Calculated properties

We ran PBEsol on r2SCAN+rVV10 geometries on a zero-bias MIM junction of FE Hf$_{0.5}$Zr$_{0.5}$O$_2$(001) (Pca2_1) with W(110) on both sides (8 cation planes thick, ordered alloy, bcc W strained to fit the film, abrupt single-domain model, polarization counted from cubic fluorite, with Y in place of all the outermost cations and 1/2 O removed for each outermost cation at its top interface) (remark: not checked against measurements) and found that its difference between the polarities in the two interfaces' mean electron barrier (polarized up minus down) is -0.95 eV and its energy difference between the polarities (polarized up minus down) is -0.31 J/m². We ran RPBE on r2SCAN+rVV10 geometries on a shorted PbTiO$_3$-based FeCAP (P4mm phase, (001) orientation) with Pt(001) electrodes (17 cation planes thick, ending in PbO, fcc Pt strained to fit the film, abrupt single-domain model, with La in place of all the outermost cations at its top interface) (remark: not checked against measurements; carriers spilled into the film in r2SCAN+rVV10, so barriers and fields reflect a pinned band edge, not the interface; a band edge is near the Fermi level in r2SCAN+rVV10, so carriers may spill into the film) and found that its difference between the polarities in the two interfaces' mean electron barrier (polarized up minus down) is -0.90 eV. When a shorted capacitor of polar (Pca21) Hf0.5Zr0.5O2 (001) between Mo(110) electrodes (8 cation planes thick, ordered alloy, bcc Mo strained to fit the film, abrupt single-domain model, polarization counted from cubic fluorite, with Ti in place of all the outermost cations at its top interface) is calculated with TASK on r2SCAN+rVV10 geometries (remark: not checked against measurements), the difference between the polarities in the two interfaces' mean electron barrier (polarized up minus down) is 0.55 eV.